First-principles data

| Crystal | Symmetry | System | Theory | Remark | Result |
|---|---|---|---|---|---|
| Sr3Bi2 | R-3, No. 148 | - | PBEsol | - | lowest zone-centre optic mode frequency (negative when imaginary) 48.41 cm-1 |
| CaCdZn2S4 | Amm2, No. 38 | +1.5% uniaxial deformation along [100], cell otherwise fixed | PBEsol | - | lowest zone-centre optic mode frequency (negative when imaginary) 48.19 cm-1; ε∞ (isotropic average) 5.677; long-wavelength index of refraction (isotropic average) 2.383 |
| ordered Hg0.4Zn0.6S0.6Te0.4 | R3m, No. 160 | - | r2SCAN | - | lowest zone-centre optic mode frequency (negative when imaginary) 16.87 cm-1 |
| HfTaF6 | Fm-3m | - | vdW-DF3-opt2 | doubtful: a missing or small moment may come from starting with too little spin, or none | lowest zone-centre optic mode frequency (negative when imaginary) 76.23 cm-1 |
| CsLiZnTe2 | I-4m2, No. 119 | - | PET-OMAD-S (machine-learned potential) | - | lowest zone-centre optic mode frequency (negative when imaginary) 54.42 cm-1 |
| beta-cristobalite SiO2 | I-42d, No. 122 | +4.5% equibiaxial strain in (110), other strain components zero | r2SCAN | - | lowest zone-centre optic mode frequency (negative when imaginary) 97.83 cm-1 |
| Co2Fe3 | C2/m, No. 12 | (001) in-plane biaxial strain of -2.4% | PBEsol | - | lowest zone-centre optic mode frequency (negative when imaginary) 155.8 cm-1 |
| Ca2Co3Au | R-3m | +1% biaxial strain in the (10-10) plane | PBEsol | - | lowest zone-centre optic mode frequency (negative when imaginary) 109.8 cm-1 |
| Cd2Sn2S3Se | R3m | on the lattice of Pb2Sn2S3Se | PBEsol | - | lowest zone-centre optic mode frequency (negative when imaginary) -42.79 cm-1 |
| NiZnAs | F-43m | - | LDA | - | lowest zone-centre optic mode frequency (negative when imaginary) 173.8 cm-1 |
| CsAgO2 | Pmmm | - | vdW-DF-C09 | doubtful: it relaxed to a cell whose proportions differ from the given one's by over 8% | lowest zone-centre optic mode frequency (negative when imaginary) 64.17 cm-1 |
| VAl2 | P6/mmm, No. 191 | - | PBEsol | - | lowest zone-centre optic mode frequency (negative when imaginary) -37.55 cm-1 |
| BeHg4Se5 | I-4 | +2% biaxial strain in the (001) plane, other dimensions held | PET-OMAD-S (machine-learned potential) | - | lowest zone-centre optic mode frequency (negative when imaginary) 25.10 cm-1 |
| ordered CGe0.5Si3.5 | R3m, No. 160 | - | PBEsol | - | lowest zone-centre optic mode frequency (negative when imaginary) 72.87 cm-1 |
| N | P6_3/mmc, No. 194 | +4.5% uniaxial deformation along [11-20], cell otherwise fixed | rev-vdW-DF2 | - | lowest zone-centre optic mode frequency (negative when imaginary) -53.20 cm-1 |
| NiAlAs | F-43m, No. 216 | - | PET-OMat-S (machine-learned potential) | - | lowest zone-centre optic mode frequency (negative when imaginary) 192.2 cm-1 |
| BaCa2O3 | Immm | on the lattice of BaSr2O3 | AM05 | - | lowest zone-centre optic mode frequency (negative when imaginary) -152.4 cm-1 |
| L12 Au3Cu | - | +1.2% shear, axes [110] and [001] | HISS | - | lowest zone-centre optic mode frequency (negative when imaginary) 87.19 cm-1 |
| WAs2 | C2/m | +3% uniaxial strain along [010], other dimensions held | PBEsol | - | lowest zone-centre optic mode frequency (negative when imaginary) 118.0 cm-1 |
| ordered InSbSe0.5S0.5Te2 | P2/m, No. 10 | - | LDA | - | lowest zone-centre optic mode frequency (negative when imaginary) 24.74 cm-1 |
| Rh3P3I5Cl | P31m, No. 157 | - | rVV10 | - | lowest zone-centre optic mode frequency (negative when imaginary) 41.08 cm-1 |
| PdInSb | Fmmm, No. 69 | - | PBEsol | - | lowest zone-centre optic mode frequency (negative when imaginary) 59.53 cm-1; EPC constant λ 0.508; average distance an electron travels between collisions at 300 K 7.941 nm |
| NaO | P6_3/mmc, No. 194 | - | PBEsol | - | lowest zone-centre optic mode frequency (negative when imaginary) 96.57 cm-1; lattice thermal conductivity (κxx + κyy + κzz)/3 at 300 K 3.275 W m-1 K-1; κL perpendicular to c at 300 K 3.731 W m-1 K-1; lattice thermal conductivity in the c direction at 300 K 2.363 W m-1 K-1; Tr(κL)/3 at 300 K with zero isotopic mass variance 3.276 W m-1 K-1 |
| FrFeF6 | R-3, No. 148 | - | r2SCAN | - | lowest zone-centre optic mode frequency (negative when imaginary) 61.46 cm-1 |